Computed values

Q: What does PBEsol ΔSCF on r2SCAN+rVV10 geometries give for a C atom (in a molecule with no bond to the surface; bonded to 3 H and C; one of 6 alike) of intact adsorbed W(NtBu)2(NMe2)2 on (101) face of alpha-cristobalite SiO2 with 2.4 O-bound trimethylsilyl groups and 2.4 OH groups per square nanometre (adsorbate coverage of 0.61 per nm²) (remark: not checked against measurements; one of several forms of this termination)?
A: The core-level C 1s binding-energy shift (relative to C bonded to 3 H and C in gaseous W(NtBu)2(NMe2)2) is -0.66 eV.